We ran r2SCAN+rVV10 with HSE06 band edges on the germanium monosulfide (001) [Pnma]/zirconium trisulfide (001) [P2₁/m] interface and found that its valence band offset ΔEv (positive if lower in ZrS₃) is 1.64 eV and its conduction band offset ΔEc (positive if lower in ZrS₃) is 1.36 eV.
We ran r2SCAN+rVV10 with HSE06 band edges on Fd-3m ScNi2(111) on R-3c NaNO3(0001) (remark: this method failed a lab check: a barrier's change between two metals on one substrate) and found that its n-type barrier height is 0.86 eV and its p-type barrier height is 4.28 eV.
We ran r2SCAN+rVV10 with HSE06 band edges on I4/mmm TaNi2(001) on F-43m CdSe(100) (remark: this method failed a lab check: a barrier's change between two metals on one substrate) and found that its n-type barrier height is 0.56 eV and its p-type barrier height is 0.83 eV.
When the Si₃Ge(110) [P-4m2] [diamond structure (100)]/zinc silicon arsenide (100) [I-42d] interface, lattice match 3 is calculated with r2SCAN+rVV10 with dielectric-dependent hybrid r2SCAN band edges (remark: not checked against measurements), the valence band offset ΔEv (positive if lower in ZnSiAs₂) is 0.00 eV and the conduction band offset ΔEc (positive if lower in ZnSiAs₂) is -0.97 eV.
When the gallium phosphide (110) [F-43m]/GST124(0001) [R-3m] interface is calculated with r2SCAN+rVV10, the work of separation W_sep is 0.30 J/m^2, the closest atomic contact across the interface is 3.38 Å and the dipole-induced potential shift at the interface is 0.30 eV.
When the Pd₅B₂(100) [C2/c]/cobalt monosilicide (110) [P2₁3] interface is calculated with r2SCAN+rVV10, the work of separation W_sep is 3.31 J/m^2, the closest atomic contact across the interface is 2.31 Å and the interfacial contact potential is -0.74 eV.
We ran r2SCAN+rVV10 with HSE06 band edges on Ru₇B₃(11-20) [P6₃mc] on beryllium oxide (11-20) [P6₃mc] (remark: this method failed a lab check: a barrier's change between two metals on one substrate) and found that its n-type barrier height is 4.82 eV and its p-type barrier height is 4.77 eV.
When the amorphous zirconia–crystalline Ti₃Pt interface, with 4.5 O/nm² at the interface is calculated with DFT (r2SCAN) (remark: a learned potential made the glass), the Φm of the separated electrode is 4.303 eV and the work of separation W_sep without relaxation is 4.360 J/m^2.
We ran dielectric-dependent PBE0 on the indium phosphide/amorphous TiₓHf₁₋ₓO₂ (x = 0.8) interface (remark: a learned potential made the glass; this method failed its lab check) and found that its theoretical Eg,ins is 4.806 eV.
When the Gd₃GaO₆(110) [Cmc2₁]/boron oxide (01-11) [P3₁21] interface is calculated with r2SCAN+rVV10, the work of separation W_sep is 1.38 J/m^2, the closest atomic contact across the interface is 1.46 Å and the dipole-induced potential shift at the interface is -2.27 eV.
When the Pd₅B₂/aluminum nitride (000-1) interface is calculated with r2SCAN with HSE06 band edges (remark: this method failed its lab check), the n-type barrier height is 2.58 eV and the p-type barrier height is 3.03 eV.
We ran dielectric-dependent PBE0 on amorphous Si0.7Ti0.3O2 on monolayer MoS2 (remark: a learned potential made the glass; this method failed its lab check) and found that its theoretical Eg,ins is 7.212 eV.
When CoAl(110) on TaN-ended Ta2N(10−11) (ε-Fe2N structure) is calculated with r2SCAN+rVV10, the work of separation W_sep is 2.81 J/m^2, the effective work of adhesion min(W_sep, 2γ_metal) is 2.81 J/m^2, the contact angle (CA) is 87 degrees and the interfacial spacing d is 1.95 Å.
When the amorphous hafnium oxide–crystalline Nb₃MoN₄ interface is calculated with DFT (r2SCAN) (remark: a learned potential made the glass; this method failed its lab check), the metal gate effective work function is 3.727 eV.
When W(110) on ZrN(001) (rock salt structure) is calculated with r2SCAN+rVV10, the work of separation W_sep is 3.39 J/m^2, the effective work of adhesion min(W_sep, 2γ_metal) is 3.39 J/m^2, the contact angle (CA) is 98 degrees and the interfacial spacing d is 2.36 Å.
We ran r2SCAN+rVV10 on silver(001) on a molybdenum diboride (10−14) (rhombohedral molybdenum diboride type) substrate and found that its work of separation W_sep is 2.43 J/m^2, its effective work of adhesion min(W_sep, 2γ_metal) is 2.43 J/m^2, its contact angle (CA) is 28 degrees and its interfacial spacing d is 2.00 Å.